First-principles data

When Cl on O's site in amorphous InGaZnO4 (cooled at 270 K/ps) (at an O site originally bonded to Zn at 1.89 Å, Zn at 1.95 Å, Zn at 2.10 Å, In at 2.17 Å) is calculated with DD-PBE0 (remark: a learned potential made the glass; not checked against measurements; one site in one model; includes a lasting rearrangement of the glass), the reaction energy for filling the oxygen vacancy with ½Cl₂ (charge state 0 → +1, Fermi level at the CBM, negative if favorable) is -2.16 eV and the reaction energy for filling the oxygen vacancy with ½Cl₂ (charge state +2 → +1, Fermi level at the CBM, negative if favorable) is -3.54 eV.